With DFT-HSE06, we obtain for B3P2N (P3m1) (remark: doubtful: it includes the strain energy of another functional's geometry) a heat of formation of -0.35 eV atom⁻¹.

Calculations on trigonal PbHgS$_2$ (lead mercury sulfide) (P$\bar{3}$m1, trigonal) with DFT-PBEsol yield a heat of formation of -0.24 eV atom⁻¹.

Calculations on orthorhombic TiNbZn intermetallic (Imm2, orthorhombic) with MACE-MPA-0 (machine-learned potential) (remark: doubtful: it relaxed to a cell whose proportions differ from the given one's by over 8%) yield a heat of formation of -0.04 eV atom⁻¹.

Calculations on orthorhombic GaAlB$_2$N$_4$ (Amm2, orthorhombic) with SCAN (remark: doubtful: it includes the strain energy of another functional's geometry) yield a heat of formation of -0.85 eV atom⁻¹.

Calculations on cubic ZnCu$_3$O$_4$ (zinc copper oxide) (Pm$\bar{3}$m, cubic) with vdW-DF-C09 yield a heat of formation of -0.86 eV atom⁻¹.

With SevenNet-l3i5 (machine-learned potential), we obtain for rhombohedral MgLa$_2$HfO$_6$ (magnesium lanthanum hafnium oxide) (R$\bar{3}$, rhombohedral) a heat of formation of -3.35 eV atom⁻¹.

Calculations on tetragonal CaAg$_2$Sn intermetallic (P4/mmm, tetragonal) with DFT-PBEsol yield a heat of formation of -0.27 eV atom⁻¹.

Calculations on rhombohedral LaPd$_2$Sn intermetallic (R$\bar{3}$m, rhombohedral) with rSCAN yield a heat of formation of -0.86 eV atom⁻¹.

With DFT-PBEsol, we obtain for hexagonal KBeP (potassium beryllium phosphide) (P$\bar{6}$m2, hexagonal) a heat of formation of -0.42 eV atom⁻¹.

With SevenNet-0 (machine-learned potential), we obtain for Zn2AsBr (I-42d) a heat of formation of -0.42 eV atom⁻¹.

With DFT-r2SCAN, we obtain for SnGeSi (Imm2) a heat of formation of 0.53 eV atom⁻¹.

With DFT-r2SCAN, we obtain for monoclinic KBiO$_2$ (potassium bismuth oxide) (C2/c, monoclinic) a heat of formation of -1.49 eV atom⁻¹.

Calculations on Ta2Ru (P-3m1) with DFT-HSE06 (remark: doubtful: it includes the strain energy of another functional's geometry) yield a heat of formation of -0.44 eV atom⁻¹.

With MACE-MPA-0 (machine-learned potential), we obtain for KCd2InTeSe3 (Cm) a heat of formation of -0.67 eV atom⁻¹.

Calculations on rhombohedral Pb$_3$CdS$_2$Se$_2$ (R3m, rhombohedral) with PET-OMAD-S (machine-learned potential) yield a heat of formation of -0.52 eV atom⁻¹.

With MS2, we obtain for monoclinic K$_3$Tl$_2$InI$_6$ (potassium thallium indium iodide) (Cm, monoclinic) (remark: doubtful: it includes the strain energy of another functional's geometry) a heat of formation of -1.10 eV atom⁻¹.

Calculations on LaAgCuZn3 (P-6m2) with DFT-r2SCAN yield a heat of formation of -0.29 eV atom⁻¹.

With DFT-PBEsol, we obtain for W2AuPd3 (Pmm2) a heat of formation of -0.01 eV atom⁻¹.

With RPA@r²SCAN, we obtain for tetragonal LiKSO$_4$ (I$\bar{4}$, tetragonal) a heat of formation of -2.03 eV atom⁻¹.

With LAK, we obtain for monoclinic Na$_2$In$_2$TeSe$_3$ (C2, monoclinic) (remark: doubtful: it includes the strain energy of another functional's geometry) a heat of formation of -0.96 eV atom⁻¹.

With SevenNet-l3i5 (machine-learned potential), we obtain for monoclinic CsAlTe$_2$ (cesium aluminum telluride) (C2/c, monoclinic) a heat of formation of -0.88 eV atom⁻¹.

Calculations on Ti2Ir3Ga (P4/mmm) with MACE-MPA-0 (machine-learned potential) yield a heat of formation of -0.73 eV atom⁻¹.

With AM05, we obtain for rhombohedral InAl$_4$P$_4$As (R3m, rhombohedral) (remark: doubtful: it includes the strain energy of another functional's geometry) a heat of formation of -0.43 eV atom⁻¹.

With DFT-r2SCAN, we obtain for trigonal MgLaPt$_2$P$_2$ (magnesium lanthanum platinum phosphide) (P$\bar{3}$m1, trigonal) a heat of formation of -1.16 eV atom⁻¹.